DFT results

BaAg2Zn (space group R-3m) by PBEsol → bulk modulus 44 GPa
Cs3TeO4F (space group P-43m) by SevenNet-l3i5+D3(BJ) (machine-learned potential) → bulk modulus 24 GPa
ordered Zn0.75Cd0.25O (space group P-43m) by PBEsol → bulk modulus 134 GPa
InGaMo2O8 (space group P-3m1) by PET-MAD-S 1.6 (machine-learned potential) → bulk modulus 40 GPa
Zr4CdAg (space group P4/mmm) by PBEsol → bulk modulus 96 GPa
GaAlNP (space group Pmn21) by MACE-MPA-0 (machine-learned potential) → bulk modulus 87 GPa
Ta3V2N5 (space group P-6m2) by SevenNet-0 (machine-learned potential) → bulk modulus 281 GPa
ordered Mg0.25Cd0.25Zn0.5Te (space group P-42m) by PET-MAD-S 1.6+D3(BJ) (machine-learned potential) → bulk modulus 44 GPa
LaMoO4 (space group C2/c) by r2SCAN → bulk modulus 127 GPa
Fr2AgSbBr2Cl4 (space group I4/mmm) by PET-MAD-S 1.6 (machine-learned potential) → bulk modulus 29 GPa
ordered Sr0.5Ca0.5FBr (space group P-1) by PBEsol → bulk modulus 26 GPa
Mg2RuGa3 (space group R-3m) by PET-OMat-S (machine-learned potential) → bulk modulus 94 GPa
SrLiSF (space group P4/nmm) by BEEF-vdW → bulk modulus 48 GPa
ordered ZnSn0.5Si0.5O3 (space group R3) by PBEsol → bulk modulus 163 GPa
ordered ZnS0.4Se0.2Te0.4 (space group Cm) by PBEsol → bulk modulus 62 GPa
Sc3Pd2Ag (space group P4/mmm) by HSE03 → bulk modulus 102 GPa